Computed values

When Mo(C6H6)2 adsorbed on bare Co(0001) (coverage 1.19 per nm², intact) is calculated with r²SCAN+rVV10 (remark: partly dissociated, with a bond stretched by over 18%), the Bader charge on the adsorbate (net, positive for electron loss) is -0.80 e, the change in work function on adsorption (ΔΦ) is -1.90 eV and the magnitude of the net Hirshfeld spin moment on the adsorbate is 0.64 Bohr magnetons.

We ran PBEsol ΔSCF on r²SCAN geometries on a Zn-on-In antisite (Zn_In) in monoclinic InGaZnO4 (indium gallium zinc oxide) (P2/m, monoclinic) (Ga and Zn ordered in rows, charge -1, on the In site with 6 O at 2.15 to 2.21 Å, atom: Zn with 6 O at 2.09 to 2.22 Å, part of the defect) (remark: such values missed their lab check, which had only other elements) and found that its Zn 2p core-level binding energy shift from the defect-free crystal is -0.41 eV.

We ran r²SCAN+rVV10 on HfO2 in the tetragonal P42/nmc phase with 6.25% tin substitution on the cation sublattice (in-plane lattice fixed to the polar phase's (111) plane at 0% biaxial strain, most stable orientation of this phase, one Hf30Sn2O64 special quasirandom structure) (remark: the tetragonal cell is distorted, and is tetragonal only on average) and found that its Sn effective coordination number is 5.7, its mean Sn bond length is 2.059 angstrom, its Hf effective coordination number is 6.4, its mean Hf bond length is 2.126 angstrom, its O effective coordination number is 3.2 and its mean O bond length is 2.123 angstrom.

When methoxo(methyl)bis(methylcyclopentadienyl)hafnium adsorbed on a full inhibitor layer of butanal (bound by butanal → C4H8O*; 0.9 per nm²) on amorphous Si3N4 surface with 4.3 NH2 nm⁻² and 4.3 NH nm⁻² (simulation cell cross-section 1.16 nm²) is calculated with transition-state theory on rev-vdW-DF2//r²SCAN+rVV10 (remark: not checked against measurements; one patch of a glass that a learned potential made; the slab has a lower form; with estimated vibrations), the Arrhenius activation energy Ea,des for desorption of the intact molecule, T = 250 °C is 0.87 eV, the base-10 logarithm of the rate constant for desorption of the intact molecule in s⁻¹ at 150 °C is 8.3, the base-10 logarithm of the rate constant for desorption of the intact molecule in s⁻¹ at 250 °C is 10.4 and the base-10 logarithm of the rate constant for desorption of the intact molecule in s⁻¹ at 350 °C is 11.7.

When the gas-phase ion-pair formation e⁻ + Nb(NtBu)(NEt2)3 → Nb(NtBu)(NEt2)2⁻ + NEt2⁺ (rearranged) + e⁻ is calculated with PBE0-D3(BJ)//ωB97X-D3(BJ) (remark: not checked against measurements), the Eth (thermochemical, 0 K) is 8.31 eV.

When the P-containing Σ = 17 (530)[001] symmetrical tilt boundary in BCC Mo (interstitial solute, areal density 3.46 nm⁻²) is calculated with PBEsol + Landauer transport (remark: the same calculation in r2SCAN missed its lab check on pure metals' clean boundaries; the solute changed the boundary's structure; may not be converged), the RA_doped − RA_clean is 0.076 fΩ m², the Sharvin-corrected specific resistance is 0.887 fΩ m², the average reflection probability R is 52.3 % and the area-normalized Landauer conductance is 0.5900 ×10¹⁵ S/m².

When the reaction RhCl(CO)2* + O* → RhCl(CO)* + CO2* on Rh(111) precovered with 6.0 O per nm² (1.01 nm² cell) is calculated with rev-vdW-DF2 (remark: the layer rearranges into a higher form than its reference, and a lower one may exist; the barrier may be too low, as DFT didn't follow the whole path), the Rh-C separation at the saddle point for the dissociating bond is 2.09 angstrom, the TS C···O distance (bond formation) is 1.71 angstrom, the absolute value of the transition-state imaginary frequency, frozen slab is 365 1/cm, the total net Bader charge of the adsorbed species in the TS geometry is -0.68 e and the E_ZPE(TS) − E_ZPE(IS) is -0.06 eV.

We ran PBEsol ΔSCF on HSE06 geometries on an O atom (bonded to 4 Zr at 2.12 to 2.29 Å; 4.4 Å into the amorphous ZrO2 from the interface) in a stack of a-ZrO2/a-Al2O3 stack (remark: atoms' shifts narrowly missed their lab check; one small model of the interface) and found that its O 1s CLS vs. mean BE inside a-ZrO2 is 0.27 eV, its initial-state (IS) term of the O 1s core-level shift (CLS) with the mean line inside the amorphous ZrO2 taken as zero is 0.25 eV and its final-state contribution to the O 1s core-level shift relative to the mean line inside the amorphous ZrO2 is 0.02 eV.

We ran transition-state theory on r²SCAN+rVV10 on the etch step (*O)3Si(OH) + FNO(g) → (*O)3SiF + OH(NO)(g) (FNO replacing OH) on OH-terminated a-SiO2, 4.1 OH/nm² (four-coordinate silicon site, initial bond distances to oxygen 1.59, 1.61, 1.64 and 1.65 Å, 1.45 nm² cell) (remark: this method missed its lab check on barriers; a lower path may exist; one patch of a glass that a learned potential made; one site of one small amorphous model; the saddle may be that of another motion; the surface is metastable, as it has a lower form) and found that its log10(rate/s⁻¹) per free site, from the gas at 1 Torr and 25 °C is -2.3, its log10(rate/s⁻¹) per free site, from the gas at 1 Torr and 250 °C is -1.1, its log10(rate/s⁻¹) per free site, from the gas at 1 Torr and 600 °C is -0.4, its log10 of the rate constant (s⁻¹) from the adsorbed state at 25 °C is 0.1, its log10 of the rate constant (s⁻¹) from the adsorbed state at 250 °C is 4.9 and its log10 of the rate constant (s⁻¹) from the adsorbed state at 600 °C is 7.5.

We ran rev-vdW-DF2 on r²SCAN+rVV10 geometries on one In atom on free-standing pristine monolayer GaSe (remark: the same calculation in r2SCAN+rVV10 missed its lab check) and found that its Eb at the lowest-energy site, relative to the free atom (positive = bound) is 0.94 eV and its ETS − E_free atom for penetration through the sheet is 1.43 eV.

We ran r²SCAN + defect scattering theory on Fe incorporated on the Si sublattice (Fe_Si) in tetragonal MoSi2 (moly disilicide) (I4/mmm, tetragonal) (remark: not checked against measurements; only the initial slope, as a whole at.% may add far less; may not be converged with the cell's size; the functionals differ widely) and found that its Tr(Δρ0)/(3c) (c → 0) is 29.6 μΩ cm per at.%, its a-axis residual resistivity per atomic percent in the dilute limit is 26.5 μΩ cm per at.% and its dilute-limit defect resistivity per at.% for current along c is 35.8 μΩ cm per at.%.

We ran HSE06//r²SCAN+rVV10 on hydroxylated bixbyite In2O3(111) (3.4 bridging OH nm⁻²) after exchange of 3.4 OH nm⁻² for Cl (1.78 nm^2 surface supercell) and found that its valence band maximum of the slab relative to vacuum is -8.20 eV and its absolute conduction band edge energy of the slab (vacuum scale) is -5.34 eV.

We ran transition-state theory on optB88-vdW//r²SCAN+rVV10 on the reaction O-H* + Ru(EtCp)(NC4H4) → O-Ru(EtCp)* + pyrrole (Ru(EtCp)(NC4H4) = (ethylcyclopentadienyl)(pyrrolyl)ruthenium) on TiN(111) capped by 1 ML O in the next-layer N positions, with one in three O bearing H (0.93 nm² surface unit cell, gas-phase pressure of 10 Pa) (remark: r2SCAN+rVV10 missed its lab check on sticking probabilities; a higher saddle may lie on the way; an unconfirmed saddle) and found that its log10(net TOF / s⁻¹) at 150 °C, without competing reactions is -3.9, its log10(net TOF / s⁻¹) at 250 °C, without competing reactions is -1.6, its log10(net TOF / s⁻¹) at 350 °C, without competing reactions is -1.5 and its log10(net TOF / s⁻¹) at 450 °C, without competing reactions is -1.4.

We ran HSE06 on Mg incorporated on the Ti sublattice (Mg_Ti) in anatase (titania) (charge -1, spin 1/2, about C2v symmetry, nucleus: Ti with 6 O at 1.84 to 2.07 Å, 2.07 Å from the atom with the most spin, mean of 2 alike) (remark: this charge is never the stable one) and found that its isotropic part of the ⁴⁷Ti hyperfine tensor is 3.35 MHz, its anisotropic HFCC b(⁴⁷Ti) in A∥ = A_iso + 2b is -0.19 MHz, its ⁴⁷Ti quadrupolar coupling constant is 17.5 MHz, its η_EFG is 0.49, its ∫(ρ↑ − ρ↓) dV over the atom's Voronoi cell is -0.023 electrons and its atomic s spin population ρs (PAW sphere) is -0.001 electrons.

When gaseous SiMe3(NHtBu) is calculated with PBE0-D3(BJ), the dipole moment is 0.52 D, the energy of the highest-lying occupied molecular orbital is -6.37 eV, the calculated E_LUMO − E_HOMO is 6.09 eV, the zero-point correction is 654.9 kJ mol⁻¹, the standard molar entropy S°_m(298 K) is 477 J/(mol K) and the wavenumber of the strongest IR-active mode in the harmonic approximation is 853 1/cm.

We ran HSE06 on r²SCAN+rVV10 geometries on a freestanding HfO2 membrane with (100) faces and 6 cation layers, derived from the centrosymmetric Pbcn polymorph (1 adsorbed HF per face per 30 Å² surface unit cell, indices based on a 4.9 × 5.7 × 5.2 Å unit cell) (remark: not checked against measurements; sensitive to the arrangement of H; the k-mesh can miss a band edge) and found that its Eea relative to the bulk conduction-band edge (mean of both sides) is 2.67 eV.

We ran r²SCAN+rVV10 on the ligand transfer F* + Si(CH3)4 → CH3* + SiF(CH3)3, which hands CH3 to a top Zr atom (originally bonded to 5 F and 3 O) on F-covered monoclinic ZrO2(-111), 18.0 F atoms/nm² (1.33 nm^2 surface supercell) (remark: this method missed its lab check on barriers; a higher saddle may lie on the way; a lower path may exist; other bonds change too; the starting site has a lower form; the surface is metastable, as it has a lower form) and found that its activation energy Ea, referenced to the adsorbed state is 1.59 eV, its transition-state energy vs. reactants at infinite separation is 1.19 eV and its activation energy of the reverse reaction, measured from the adsorbed products is 1.00 eV.

We ran r2SCAN on an O atom (bonded to 2 In and 1 Ga; 3.59 Å from the defect) at interstitial H (charge -1; as H on metal; nearest metals In at 1.9 Å, Ga at 2.4 Å, In at 2.6 Å, Ga at 2.9 Å and In at 3.0 Å) in non-crystalline In-Ga oxide of metal composition In:Ga = 2:1 (remark: such values missed their lab check; a learned potential made the glass; usually not the lowest form at this charge) and found that its ¹⁷O quadrupolar coupling constant C_Q is 5.87 MHz and its quadrupolar asymmetry is 0.25.

When the gas-phase oxidative addition Pt(CH3)2(CO)2 + HCl → PtH(CH3)2Cl(CO)2 is calculated with CCSD(T)//ωB97X-D3(BJ) (remark: the same calculation in ωB97M-V missed its lab check on activation energies; its basis overbinds saddles with such heavy atoms, so the barrier is probably too low), the enthalpy barrier at 298 K with respect to the free reactants on the singlet potential energy surface is 159.6 kJ mol⁻¹.

We ran r²SCAN+rVV10 + harmonic transition-state theory on rescaled r²SCAN geometries and vibrations on diffusion of interstitial H in hexagonal TaB2 (tantalum diboride) (P6/mmm, hexagonal) (along [001], the slowest diffusion direction, tunneling neglected) (remark: not checked against measurements; the real crystal is probably full of vacancies, unlike this ideal one; most of the impurity would be trapped at vacancies, so a measured diffusivity would be lower) and found that its common logarithm of the diffusion constant in m² s⁻¹ at 100 °C is -21.9, its common logarithm of the diffusion constant in m² s⁻¹ at 400 °C is -14.7, its common logarithm of the diffusion constant in m² s⁻¹ at 800 °C is -11.3, its diffusion activation energy Q (from the slope of the Arrhenius plot at 400 °C) is 1.20 eV and its log₁₀[D₀/(m² s⁻¹)] at 400 °C is -5.7.

When an H atom (of a hydroxyl; nearest O at 0.988 and 1.80 Å; its O has Zn at 2.08 Å (which has 4 O), Zn at 2.08 Å (5 O), In at 2.18 Å (5 O)) at interstitial H (charge +1; as a hydroxyl; nearest metals Zn at 2.5 Å, Zn at 2.6 Å, Ga at 2.7 Å, In at 2.7 Å and In at 2.9 Å) in amorphous In-Ga-Zn-O (In:Ga:Zn = 2:2:1) is calculated with LAK on r²SCAN geometries (remark: such values missed their lab check, which had only other elements; a learned potential made the glass), the ²H quadrupolar coupling constant (C_Q) is 0.225 MHz and the quadrupolar asymmetry is 0.04.

When wurtzite GaN doped with 33.3% Lu on the cation sites ((0001) film, εxx = εyy = +3%, single SQS cell (Ga32Lu16N48)) is calculated with r²SCAN+rVV10 (remark: not checked against measurements), the a is 3.459 angstrom and the lattice constant c is 5.090 angstrom.

When the reaction Ru(CH2CHCHCH2)* + O* → Ru(CH2CHCHCH)* + OH* on Ru(10-15) is calculated with harmonic transition-state theory on rev-vdW-DF2 (remark: this method missed its lab check on barriers), the log₁₀(k1/s⁻¹), forward step, per site with θ = 1 for each adsorbed reactant, T = 200 °C is -5.5, the log₁₀(k1/s⁻¹), forward step, per site with θ = 1 for each adsorbed reactant, T = 300 °C is -2.2, the log₁₀(k1/s⁻¹), forward step, per site with θ = 1 for each adsorbed reactant, T = 400 °C is 0.1 and the log₁₀(k_−1/s⁻¹), reverse step, per site with θ = 1 for each reacting adsorbate, T = 300 °C is -1.2.

We ran r2SCAN on a Ga atom (bonded to 4 O; 3.07 Å from the defect) at interstitial H (charge -1; as a hydroxyl; nearest metals Ga at 2.4 Å, Zn at 2.5 Å, In at 2.6 Å, Zn at 2.7 Å and Ga at 3.1 Å) in amorphous In-Ga-Zn-O (In:Ga:Zn = 2:1:1) (remark: such values missed their lab check; a learned potential made the glass; metals trap two of the electrons, and in HSE06 such forms are almost never as stable as charge +1; includes a lasting rearrangement of the glass) and found that its gallium-71 quadrupolar coupling C_Q is 17.2 MHz and its quadrupolar asymmetry is 0.20.